Computed values

formula & system & method & force pulling the MgF back (at 55.77 fs) [eV/Å] & force pulling the MgF back (at 68.11 fs) [eV/Å] & force pulling the MgF back (at 83.94 fs) [eV/Å] & force pulling the MgF back (at 100.04 fs) [eV/Å] \\
\hline
initially clean MgO(100) in which O is replaced by 2 F, 2.8 per square nanometre & recoil ejection of MgF from the surface, kick along the outward normal to the group MgF as a whole with ligands that it shared with its neighbours, which has 3 Mg-F and 1 F-Mg bonds to the surface and whose Mg is outermost, 1.41 nm² cell at 0 K, one trajectory after a recoil of 15.66 eV & r²SCAN molecular dynamics & 2.73 & 2.23 & 1.48 & 0.66 \\